Simulation summary

Task: estimate the Boltzmann transport at a constant relaxation time (r2SCAN's bands fitted to HSE06's, with spin-orbit coupling) result for ordered Sn0.75Ge0.25 (P-4, #81) (temperature: 300, bands: hse06, doping: 20).
Answer: peak power factor with electrons at 300 K for 10 fs 1.0 μW/(cm K²), peak power factor with electrons at 300 K for 10 fs along the best axis 1.0 μW/(cm K²), ratio of the best axis's peak power factor with electrons at 300 K to the worst axis's at that doping 1.2, Seebeck coefficient with 10²⁰ holes per cm³ at 300 K from the bands alone 121 μV/K, conductivity mass with 10²⁰ holes per cm³ at 300 K 0.46 mₑ and complexity factor with 10²⁰ holes per cm³ at 300 K 3.1